We ran r²SCAN on Tl2CdGeS4 (#121) and found that its hole effective mass (harmonic mean over directions) is 0.789 m_e.